When the reaction ClO3F(g) + e⁻ → ClO3⁺(g) + F(g) + 2e⁻ is calculated with CCSD(T)//ωB97X-D3(BJ) (remark: not checked against measurements), the thermochemical threshold at 0 K is 13.62 eV.
We ran CCSD(T)//ωB97X-D3(BJ) on the gas-phase reaction e + InHI → InH + I⁺ + 2e (remark: not checked against measurements) and found that its thermochemical threshold at 0 K is 11.76 eV.
We ran ωB97M-V//ωB97X-D3(BJ) on the gas-phase reaction e + InO2 → InO + O⁺ + 2e (remark: not checked against measurements) and found that its thermochemical threshold at 0 K is 16.02 eV.
When the gas-phase dissociative ionization e⁻ + CF3CH2OCF2CHF2 → CHF2CFOCH2CF3⁺ + F + 2 e⁻ (parent molecule: 1,1,2,2-tetrafluoroethyl 2,2,2-trifluoroethyl ether) is calculated with PBE0-D3(BJ)//ωB97X-D3(BJ), the thermochemical threshold at 0 K is 12.68 eV.
We ran ωB97M-V//ωB97X-D3(BJ) on the gas-phase dissociative electron attachment e⁻ + AlCl3(NH3) → AlCl3⁻ + NH3 (remark: not checked against measurements) and found that its thermochemical threshold at 0 K is 0.33 eV.
When the fragmentation of gaseous CF3CH2CHF2 into CF3CH2 and CHF2⁻ upon electron capture (parent molecule: 1,1,1,3,3-pentafluoropropane) is calculated with B2GP-PLYP-D3(BJ)//ωB97X-D3(BJ) (remark: not checked against measurements), the thermochemical threshold at 0 K is 3.33 eV.
When the dissociative attachment of a free electron to TiCl4(CO) (gas phase, products TiCl3(CO)⁻ and Cl) is calculated with B2GP-PLYP-D3(BJ)//ωB97X-D3(BJ) (remark: not checked against measurements), the thermochemical threshold at 0 K is 0.91 eV.
When the gas-phase ion-pair formation e⁻ + Si(OH)(OEt) → Si(OEt)⁺ + OH⁻ + e⁻ is calculated with CCSD(T)//ωB97X-D3(BJ) (remark: not checked against measurements), the thermochemical threshold at 0 K is 9.64 eV.